First-principles data

InLuN2 in P3m1 was studied in LDA (remark: doubtful), where its static k value equals 12. H2Pb in P4_12_12 was studied in LDA, where its conduction-band effective mass equals 0.42 m_0. Within PBE, anatase O2Ti (remark: doubtful: it includes the strain energy of another functional's geometry) is found to have a heat of formation of -3.0 eV per atom. When it is measured, the formation enthalpy is -941.4 kJ/mol, or -3.2523 eV/atom (anatase). Within PET-OMat-S (machine-learned potential), Y4InN5 in R-3m is found to have an elastic constant C44 of 86.13 GPa, a Voigt-Reuss-Hill Poisson ratio ν_VRH of 0.241, a polycrystalline longitudinal sound velocity of 6.732 km s⁻¹, a polycrystalline shear wave velocity of 3.934 km s⁻¹ and an elastic Debye temperature θD of 534.3 K.